Simulation summary

| Crystal | Space group | System | Method | Remark | Result |
|---|---|---|---|---|---|
| Pd3Ni5Ge4 | Pm | neutral Ni vacancy (next to 5 Ge, 4 Ni and 4 Pd), 24-atom cell, from the pure elements | r2SCAN | - | E_f 0.56 eV |
| (101) Fe4Mn3 surface | I4/mmm, tetragonal | 8.2 Å film | r2SCAN | doubtful: the cells may differ in a second way, such as a distortion that only some of them made, so their differences needn't come from the stated change | largest atomic spin magnetic moment 4.079 μ_B |
| ScSbSe2Te | Cm, monoclinic | sheet, 1 layer | rVV10 | - | cleavage energy E_cl 0.38 J/m^2 |
| Pu2Ni2Sn | P4/mbm | (100) surface, 7.0 Å film | HSE06 | not the ground state | computed energy band gap 0.00 eV |